Computed values

Within PBEsol ΔSCF on HSE06 geometries, an Al atom (bonded to 4 O at 1.78 to 1.86 Å; 1.7 Å from the defect's centre; 3.0 Å into the amorphous Al2O3 from the interface) at an O vacancy (charge +2; 1.9 Å into the amorphous Al2O3 from the interface) in a stack of amorphous Al2O3 on the (-201) surface of β-Ga2O3 (remark: atoms' shifts narrowly missed their lab check; one small model of the interface; the glass has partly ordered; the frozen core made Al's shifts 12% off in test molecules) is found to have a ΔBE (Al 2p, same atom, with defect minus without) of 0.97 eV, a ΔEB^initial(Al 2p) vs. the same atom without the defect of 0.96 eV and a final-state (screening) contribution to the Al 2p binding energy shift relative to the same atom in the defect-free structure of 0.01 eV.
An Al atom (bonded to 3 O at 1.81 to 1.82 Å and 1 Zr at 2.89 Å; 1.6 Å from the defect's centre; 1.2 Å into the amorphous Al2O3 from the interface) at an O vacancy (charge 0; 0.5 Å into the amorphous Al2O3 from the interface) in a stack of amorphous Al2O3 with an amorphous ZrO2 overlayer was studied in PBEsol ΔSCF on HSE06 geometries (remark: atoms' shifts narrowly missed their lab check; one small model of the interface; the frozen core made Al's shifts 12% off in test molecules), where its ΔBE (Al 2p, same atom, with defect minus without) equals -1.07 eV, its ΔEB^initial(Al 2p) vs. the same atom without the defect equals -0.46 eV and its final-state (screening) contribution to the Al 2p binding energy shift relative to the same atom in the defect-free structure equals -0.61 eV.
Within r2SCAN ΔSCF, a V_Al-Te_As pair in aluminum arsenide (charge -2, atom: Al with 3 As at 2.45 Å and 1 Te at 2.63 Å, 2.6 Å from the defect) (remark: such values missed their lab check, which had only other elements; one k-point can split like atoms by about 0.3 eV) is found to have an EB(Al 2p) − EB(Al 2p, perfect crystal) of -0.43 eV, an initial-state contribution to the Al 2p core-level shift relative to the perfect crystal of -0.39 eV and a ΔEB(Al 2p) due to final-state effects (vs. the pristine host) of -0.04 eV.
A Ga_Zr-Al_Zr pair in monoclinic zirconia (charge 0, atom: Al with 6 O at 1.85 to 2.16 Å, part of the defect) was studied in PBEsol ΔSCF on r2SCAN geometries (remark: such values missed their lab check, which had only other elements), where its Al 2p core-level shift with respect to Al_Zr in the -1 charge state equals -0.33 eV.
Within r2SCAN ΔSCF, a V_Al-N_O pair in rhombohedral lanthanum aluminate (charge +2, atom: Al with 5 O at 1.78 to 1.88 Å, 3.6 Å from the defect) (remark: such values missed their lab check, which had only other elements) is found to have an EB(Al 2p) − EB(Al 2p, perfect crystal) of 0.43 eV, an initial-state contribution to the Al 2p core-level shift relative to the perfect crystal of 0.43 eV and a ΔEB(Al 2p) due to final-state effects (vs. the pristine host) of 0.00 eV.
Within r2SCAN ΔSCF on HSE06 geometries, an Al atom (bonded to 5 O at 1.81 to 1.98 Å and 1 F at 2.10 Å; bonded to the added F; 1.8 Å into the amorphous Al2O3 from the interface at the Ga face (0001) of Al0.25Ga0.75N) at an O vacancy with added F (charge +1; 0.8 Å into the amorphous Al2O3 from the interface at the Ga face (0001) of Al0.25Ga0.75N) in a stack of Al2O3 on Al0.25Ga0.75N(0001) (remark: atoms' shifts narrowly missed their lab check; one small model of the interface; the glass has partly ordered; the frozen core made Al's shifts 12% off in test molecules) is found to have a ΔBE (Al 2p, same atom, with defect minus without) of 0.89 eV.
Al on Si's site next to interstitial H in 4H-SiC [P63mc] (4H polytype, charge 0, on the Si site with 4 C at 1.88 to 1.89 Å, atom: Al with 1 H at 1.71 Å and 3 C at 1.90 to 1.94 Å, part of the defect) was studied in r2SCAN ΔSCF (remark: such values missed their lab check, which had only other elements), where its Al 2p core-level shift with respect to Al_Si in the -1 charge state equals 1.27 eV, its Al 2p initial-state CLS vs. Al_Si (q = -1) equals 1.24 eV and its core-hole screening contribution to the Al 2p binding-energy shift with respect to substitutional Al_Si with charge -1 equals 0.03 eV.
Within r2SCAN ΔSCF on HSE06 geometries, an Al atom (bonded to 5 O at 1.77 to 2.04 Å; 2.6 Å from the defect's centre; 2.0 Å into the amorphous Al2O3 from the interface) at an O vacancy with added 2 H (charge 0; 0.2 Å into the Si from the interface) in a stack of Al2O3 on Si(001) (remark: atoms' shifts narrowly missed their lab check; one small model of the interface; includes a wider rearrangement of the stack; the frozen core made Al's shifts 12% off in test molecules) is found to have a ΔBE (Al 2p, same atom, with defect minus without) of 0.08 eV.
Within LAK ΔSCF on r2SCAN geometries, an Al atom (bonded to 8 Ti at 2.69 to 3.12 Å, 1 Hf at 2.79 Å and 1 La at 3.18 Å; bonded to the added La; in the electrode's outer plane) at La on Hf's site (2.7 Å into the amorphous HfO2 from the electrode's outer plane) in a stack of Ti3AlC(001)/a-HfO2/Ti3AlC(001) stack (remark: atoms' shifts narrowly missed their lab check; one small model of the interface; the stack's own moments are left out; the frozen core made Al's shifts 12% off in test molecules) is found to have an Al 2p XPS peak shift on the binding-energy scale, measured from the mean position inside the defect-free electrode of -0.62 eV.
An Al atom (bonded to 4 O at 1.80 to 1.98 Å and 1 Al at 2.71 Å; 1.5 Å from the defect's centre; 1.5 Å into the amorphous Al2O3 from the interface at the C face (000-1) of 4H-SiC) at an O vacancy (charge 0; 2.1 Å into the amorphous Al2O3 from the interface at the C face (000-1) of 4H-SiC) in a stack of 4H-SiC(0001) with an overlayer of Al2O3 was studied in PBEsol ΔSCF on HSE06 geometries (remark: atoms' shifts narrowly missed their lab check; one small model of the interface; the frozen core made Al's shifts 12% off in test molecules), where its Al 2p binding energy shift relative to the average inside the defect-free amorphous Al2O3 equals -1.16 eV, its Al 2p ΔBE (initial-state part, ref. mean BE inside a-Al2O3 without the defect) equals -0.25 eV and its screening contribution to the Al 2p binding-energy shift with respect to the average inside the a-Al2O3 without the defect equals -0.91 eV.
An Al atom (bonded to 4 O at 1.75 to 1.82 Å; 3.1 Å into the amorphous Al2O3 from the electrode's outer plane) in a stack of amorphous Al2O3 MIM capacitor with Mo(110) electrodes was studied in LAK ΔSCF on r2SCAN geometries (remark: atoms' shifts narrowly missed their lab check; one small model of the interface; the stack has a lower, rebuilt form; the shift's zero is unsure by a few tenths of an eV; the frozen core made Al's shifts 12% off in test molecules), where its Al 2p BE shift (reference: mean peak position in amorphous Al2O3, 3–5.5 Å from the metal) equals 0.04 eV.
An Al atom (bonded to 4 O at 1.73 to 1.79 Å; 2.3 Å from the defect's centre; 3.4 Å into the amorphous Al2O3 from the interface) at an O vacancy with added H (charge +3; 3.4 Å into the amorphous Al2O3 from the interface) in a stack of amorphous InGaZnO4 with an amorphous Al2O3 overlayer was studied in r2SCAN ΔSCF on HSE06 geometries (remark: atoms' shifts narrowly missed their lab check; one small model of the interface; includes a wider rearrangement of the stack; atoms move off their sites; the passivant doesn't stay bonded at the defect; the frozen core made Al's shifts 12% off in test molecules), where its Al 2p binding energy shift relative to the average inside the defect-free amorphous Al2O3 equals 0.30 eV.
Within r2SCAN ΔSCF, a N_i-Y_Al pair in aluminum nitride (charge -1, atom: Al with 5 N at 1.86 to 1.94 Å, 1.9 Å from the defect) (remark: such values missed their lab check, which had only other elements) is found to have an EB(Al 2p) − EB(Al 2p, perfect crystal) of -0.92 eV, an initial-state contribution to the Al 2p core-level shift relative to the perfect crystal of -0.86 eV and a ΔEB(Al 2p) due to final-state effects (vs. the pristine host) of -0.06 eV.
Within PBEsol ΔSCF on HSE06 geometries, an Al atom (bonded to 1 H at 1.69 Å and 4 O at 1.82 to 1.92 Å; bonded to the added H; 0.3 Å into the amorphous Al2O3 from the interface) at an O vacancy with added 2 H (charge +2; 1.8 Å into the amorphous Al2O3 from the interface) in a stack of amorphous SiO2 with an amorphous Al2O3 overlayer (remark: atoms' shifts narrowly missed their lab check; one small model of the interface; includes a wider rearrangement of the stack; the frozen core made Al's shifts 12% off in test molecules) is found to have a ΔBE (Al 2p, same atom, with defect minus without) of 1.49 eV, a ΔEB^initial(Al 2p) vs. the same atom without the defect of 1.71 eV and a final-state (screening) contribution to the Al 2p binding energy shift relative to the same atom in the defect-free structure of -0.22 eV.
Within r2SCAN ΔSCF, a Ti_Hf-Al_Si pair in zircon-type hafnium silicate (charge -1, atom: Al with 4 O at 1.72 to 1.75 Å, part of the defect) (remark: such values missed their lab check, which had only other elements) is found to have an Al 2p core-level shift with respect to Al_Si in the -1 charge state of 0.18 eV, an Al 2p initial-state CLS vs. Al_Si (q = -1) of 0.24 eV and a core-hole screening contribution to the Al 2p binding-energy shift with respect to substitutional Al_Si with charge -1 of -0.06 eV.
Within PBEsol ΔSCF on HSE06 geometries, an Al atom (bonded to 3 N at 1.81 Å; 2.4 Å from the defect's centre; 3.4 Å into the Al0.25Ga0.75N from the interface at the N face (000-1) of GaN) at an N vacancy (charge +3; 4.1 Å into the Al0.25Ga0.75N from the interface at the N face (000-1) of GaN) in a stack of pseudomorphic Al0.25Ga0.75N on GaN(0001) (remark: atoms' shifts narrowly missed their lab check; one small model of the interface; the alloy is an ordered stand-in; a final state kept from drawing electrons into an empty level; the frozen core made Al's shifts 12% off in test molecules) is found to have a ΔEB(Al 2p) with respect to the mean EB inside the Al0.25Ga0.75N without the defect of 1.57 eV, an Al 2p core-level shift in the initial-state approximation, relative to the average for atoms inside the Al0.25Ga0.75N in the absence of the defect of 1.67 eV and a ΔEB(Al 2p), final-state component, referred to the average line inside the Al0.25Ga0.75N in the defect-free structure of -0.10 eV.